Calculated properties

Formula; System; Functional; Remark; BE(F 1s) relative to E_vac of the surface prior to adsorption (single-line experimental calibration) [eV]
hydroxylated (001) surface of monoclinic HfO2 with 7.6 bridging OH groups per nm²; "F atom (bonded to Hf of the surface; F-surface Hf 1.99 Å) of reacted NF3 (split into NO (with O from the slab, on O) and 3 × F (on Hf)), adsorbate coverage of 0.95 per nm²"; HSE06 ΔSCF on r2SCAN+rVV10 geometries; "its lab check passed, but had no case like this; other products may be lower"; 689.04